We ran DFT (r2SCAN) on Rb3KAs2O5 (space group Cm) and found that its NN As–O separation is 1.73 angstrom, its NN K–O separation is 2.68 angstrom and its NN Rb–O separation is 2.74 angstrom.
We ran r2SCAN+rVV10 on Na2HgPdCl6 (space group P1) and found that its NN Pd–Cl separation is 2.32 angstrom, its NN Hg–Cl separation is 2.36 angstrom and its NN Na–Cl separation is 2.69 angstrom.
When RbAsSeO6 (space group P312) is calculated with DFT (r2SCAN), the NN Se–O separation is 1.81 angstrom, the NN As–O separation is 1.84 angstrom and the NN Rb–O separation is 2.86 angstrom.
We ran r2SCAN+rVV10 on C26H20N2O2S4 (space group P-1) and found that its NN C–H separation is 1.08 angstrom, its NN C–O separation is 1.21 angstrom, its C–C nearest-neighbor distance is 1.36 angstrom, its NN C–N separation is 1.37 angstrom and its NN C–S separation is 1.65 angstrom.